We ran r2SCAN+rVV10 on zinc blende GaN with Mg on 16.7% of the cation sites and Ta on 8.33% of the cation sites (stress-free, one quasi-random Ga36Mg8Ta4N48 cell) and found that its volume per cation site is 23.63 Å³. We ran RPBE at r2SCAN's lattice on Mg on Al's site next to Si on Al's site in rhombohedral LaAlO3 (space group R-3c) (charge 0, C1 symmetry, local vibrational mode: the only one, mostly of atoms other than the defect's Si) (remark: its lab check passed, but had no case like this; may lie within the host's longitudinal optical band) and found that its harmonic wavenumber is 772 cm-1. We ran r2SCAN+rVV10 on one Ar atom in MgSiO3 in non-crystalline form (at one cell's bottleneck, in a ring of 3 Mg, 3 Si and 6 O atoms, centred 1.05 Å from the nearest atom of the undisturbed glass, closest contact Ar to Mg 2.29 Å, at the transition state) (remark: a learned potential made the glass; bonds of the glass change; a lower path may be missing) and found that its Bader charge of Ar is -0.03 e, its largest displacement of an atom of the glass is 1.73 Å, its strain energy of the glass is 2.45 eV and its strain energy that stays once the gas is removed is 0.24 eV. When the removal of one surface atom as Au(g) on Cl adsorbed on clean Au(111), coverage 3.4 nm⁻² (in-plane supercell area: 0.87 nm2) is calculated with rev-vdW-DF2//r2SCAN+rVV10 (remark: not checked against measurements; an upper bound), the removal energy (at the easiest site found, with any ligands taken from the surface) is 3.49 eV.